monoclinic HfO2 (P21/c), C_O–Si_Hf center, charge +3, spin 1/2, on the O site with 3 Hf at a mean 2.08 Å, about C1 symmetry, nucleus: Hf with 6 O at 2.02 to 2.23 Å and 1 C at 2.71 Å, 2.71 Å from the atom with the most spin; DD-PBE0 on HSE06 geometries; net spin on the atom (in its Voronoi cell): 0.065 electrons
alpha-quartz SiO2 (P3221), Zr on Si's site next to a vacancy of O, charge -1, spin 1/2, about C1 symmetry, nucleus: Zr with 3 O at 1.98 to 2.01 Å, part of the defect and with the most spin; PBEsol on HSE06 geometries; net spin on the atom (in its Voronoi cell): 0.585 electrons
β-Si3N4 (P63/m), Ga on Si's site, charge 0, spin 1/2, about Cs symmetry, nucleus: Si with 4 N at 1.69 to 1.75 Å, 4.45 Å from the atom with the most spin, mean of 2 alike; hybrid DFT (HSE06); net spin on the atom (in its Voronoi cell): 0.000 electrons
diamond cubic Si, Pt_Si–O_i center, charge +1, spin 1/2, about Cs symmetry, nucleus: Si with 1 Pt at 2.33 Å and 3 Si at 2.35 to 2.37 Å, 2.33 Å from the atom with the most spin; hybrid DFT (HSE06) (remark: probably depends on the cell's size); net spin on the atom (in its Voronoi cell): 0.119 electrons; net s spin on the atom (in its PAW sphere): 0.003 electrons; net p spin on the atom (in its PAW sphere): 0.046 electrons; net d spin on the atom (in its PAW sphere): 0.002 electrons
4H-SiC, As_Si–V_C center, 4H polytype, charge +2, spin 1/2, on the hexagonal site of C and the hexagonal site of Si, about C3v symmetry, nucleus: Si with 3 C at 1.84 to 1.85 Å, 3.18 Å from the atom with the most spin, mean of 3 alike; DD-PBE0 on HSE06 geometries; net spin on the atom (in its Voronoi cell): 0.114 electrons
HfSiO4 (I41/amd), point defect N_O, charge +3, spin 1, about C1 symmetry, nucleus: Si with 4 O at 1.58 to 1.77 Å, 2.4 Å from the atom with the most spin; DD-PBE0 on HSE06 geometries (remark: this charge is never the stable one; a lower, rearranged state exists); net spin on the atom (in its Voronoi cell): 0.018 electrons